DFT results

Calculations on As2STe2 (space group R3m) (on the lattice of Sb2STe2) with revPBE+D3(BJ) yield a hole effective mass (harmonic mean over directions) of 0.259 mₑ.